| crystal | space group | case | method | remark | result |
|---|---|---|---|---|---|
| hydroxylated monoclinic HfO2(-111), with 2.3 terminal OH, 2.3 bridging OH and 2.3 H2O per nm² | - | Al atom (in C2H6Al; bonded to 2 C, and to 2 O of the surface) of the adsorbed product of the step O-H* + AlMe3 → O-AlMe2* + CH4, coverage 0.76 per nm² | HSE06 ΔSCF on r2SCAN+rVV10 geometries | not checked against measurements; the product may have lower forms | Al 2p3/2 chemical shift referenced to Al bonded to 3 C in trimethylaluminum (TMA) vapor -1.51 eV |
| Al2O3 film on (0001)-oriented 4H-SiC | - | O atom (bonded to 3 Al at 1.78 to 1.89 Å; 3.2 Å from the defect's centre; 2.8 Å into the amorphous Al2O3 from the interface at the Si face (0001) of 4H-SiC) at an O vacancy (charge 0; 2.9 Å into the amorphous Al2O3 from the interface at the Si face (0001) of 4H-SiC) in a stack | PBEsol ΔSCF on HSE06 geometries | atoms' shifts narrowly missed their lab check; one small model of the interface | ΔBE (O 1s, same atom, with defect minus without) 0.21 eV; initial-state term of ΔEB(O 1s) relative to the same atom in the defect-free model 0.21 eV; final-state contribution to the O 1s core-level shift relative to the same atom without the defect 0.00 eV |
| GaAs(110) surface terminated by one OH per top-layer Ga and one H per top-layer As | - | reaction O-H* + InMe3 → O-InMe2* + CH4 (first ligand exchange), 1.35 nm² cell | r2SCAN+rVV10 | - | Bader charge on the reacting H atom in the transition state 0.51 e; Bader charge on the reacting In atom in the transition state 1.43 e; Bader charge on the reacting C atom in the transition state -0.43 e |
| wurtzite aluminium nitride | P6_3mc, No. 186 | Sc_{Al}-N_{i} associate, charge +2, spin 1/2, about Cs symmetry, nucleus: N with 4 Al at 1.84 to 1.91 Å, 3.02 Å from the atom with the most spin, mean of 2 alike | r2SCAN on HSE06 geometries | - | Voronoi atomic spin population ρ 0.017 electrons |
| hydroxyl-covered anatase TiO2(001) with a terminal OH density of 4.7 × 10¹⁴ cm⁻² | - | C atom (in C7H20NSi, which has no bond to the surface; bonded to 2 H, N and C; one of 2 alike) of reacted SiMe3(NEt2) (turned into C7H20NSi (with H from the slab, with no bond to the surface)), coverage 0.78 per nm² | r2SCAN on r2SCAN+rVV10 geometries | the real surface's full reconstruction is left out; other products may be lower | Q_Bader of C (ground state) 0.28 e; net Bader charge of the core-ionized carbon atom, core-hole charge included -0.79 e; change in adsorbate Bader electron population from the ground state to the core-hole state (overestimates electron transfer) 0.08; range (max − min) of C 1s shifts over like atoms in the initial-state approximation 0.12 eV |
| amorphous SiO2 with 2.1 OSiMe3 and 2.1 OH per nm² | - | etch step (*O)3Si(OSi(CH3)3) + HF(g) + HF(g) → (*O)3SiF + HF(g) + Si(CH3)3(OH)(g) (HF replacing OSi(CH3)3, with a second HF as the proton's relay), at the Si that starts bonded to O at 1.59, O at 1.61, O at 1.65 and O at 1.65 Å, whose 1.59 Å bond breaks, 1.45 nm² cell | HSE06-D3(BJ)//r2SCAN+rVV10 | not checked against measurements; one patch of a glass that a learned potential made; one site of one small amorphous model | coadsorption energy E_coads of both reactant molecules (negative = bound) -0.87 eV |
| surface reaction Al(CH3)2Cl_ads → Al(CH3)Cl_ads + CH3_ads at the Al/Ru-terminated (110) surface of RuAl | - | - | rev-vdW-DF2 | this method puts whole depositions too far uphill | reaction energy at infinite separation of the adsorbed species -0.22 eV |
| amorphous indium zinc oxide with an atomic In:Zn ratio of 2:1 | - | O atom (bonded to 2 In and 2 Zn; 2.77 Å from the defect) at two interstitial H from a split H2 (charge 0; as one H on metal and a hydroxyl; the metals nearest to either H are Zn at 1.8 Å, In at 2.0 Å, Zn at 2.5 Å, In at 2.6 Å and In at 2.6 Å) | HSE06 on r2SCAN geometries | such values missed their lab check; a learned potential made the glass | ¹⁷O NMR quadrupolar coupling parameter C_Q -3.94 MHz |
| La2Si2O7 in non-crystalline form | - | reaction Si-O + HF → Si-F + H-O of one molecule with one Si-O bond, at one 1.64 Å bond picked for a low product, with the attacked Si bonded to 4 O, and the leaving O to 1 Si and 2 La at angles of 96° and 108° to the bond, at the transition state | r2SCAN+rVV10 | a learned potential made the glass; other bonds change too; the highest of 2 saddles; a higher saddle may lie on the way | net charge on the attacked Si by Bader partitioning 3.21 e; QTAIM charge of the leaving O atom -1.47 e; Bader charge on the F atom of the molecule -0.88 e; Bader charge of the transferred hydrogen 0.67 e |
| otherwise hydrogen-terminated Ge(001) 2x1 surface | - | reaction GeH2* → Ge* + H2(g) (elimination from an adsorbed fragment; the group's H leaves with one of its own H atoms) bridging the two atoms of one dimer (Ge and Ge), 2.56 nm² cell | r2SCAN+rVV10 | the surface rearranged as it relaxed | ZPE contribution to the activation energy -0.08 eV; difference in zero-point energy between the separated products and the reactant state (products minus reactant) -0.12 eV |
| wurtzite ZnO | P63mc | F on O's site next to N on O's site, charge +1, Cs symmetry, local vibrational mode: the only one | RPBE at r2SCAN's lattice | its lab check passed, but had no case like this | vibrational frequency in the harmonic approximation 642 cm⁻¹ |
| Mo(110), with half a layer of O in threefold hollows (2×1) | - | one impact of a neutral 35 eV Ar atom, incident along the normal, aimed at a point 0.1 Å from the highest Mo atom, on a line that passes 1.77 Å from O 1.1 Å above the top and 1.78 Å from O 1.1 Å above the top, slab at 0 K, depths below the host's highest atom, negative above it | r2SCAN molecular dynamics | one trajectory, not a mean | kinetic energy (KE) of the substrate atoms at a simulation time of 128.8 fs 5.55 eV; kinetic energy (KE) of the substrate atoms at a simulation time of 380.8 fs 6.02 eV |